[MS2] HfTaAsP (P63mc): formation energy = -0.86 eV per atom
[HSE06] MnFe2ZnN (P4/mmm), under biaxial strain of +2% in the (110) plane: density of states within about 0.2 eV of the Fermi level = 0.232 states/eV per atom, spin polarisation near the Fermi level = -49.58 %, largest spin moment on one atom = 3.559 μB, energy relative to the unstrained cell = 3.230 meV/atom, mean in-plane stress, positive in tension = 3.437 GPa
[PET-OMAD-S (machine-learned potential)] BeZnSi2As4 (I-42m): volume = 20.0 Å³ per atom
[PET-OMat-S (machine-learned potential)] Cd2Zn3SSe4 (R3m): lowest optical phonon at the zone centre (negative if imaginary) = 29.20 cm⁻¹, mean lattice thermal conductivity at 300 K = 6.050 W/(m K), lattice thermal conductivity across the c axis at 300 K = 6.715 W/(m K), mean lattice thermal conductivity at 300 K with a single isotope of each element = 6.240 W/(m K)
[PBEsol] Y2NiP (Amm2): phonon-limited resistivity at 300 K = 76.8 μΩ cm
[PBEsol] ZrRhPdAg (Pmmm): bulk modulus = 187 GPa
[MS-B86bl] LiCaAs (P4/nmm): electron effective mass = 0.22 electron masses
[PET-OMAD-S+D3(BJ) (machine-learned potential)] MgZn2Se3 (P31m): bulk modulus = 60 GPa